At the phonons alone in r2SCAN, at 300 K level, YPt3H (space group P63/mmc) shows a mean free path of electrons at 300 K in r2SCAN of 15.8 nm.
At the phonons alone in r2SCAN, at 300 K level, C15 Al2Sc shows a mean free path of electrons at 300 K in r2SCAN of 9.5 nm.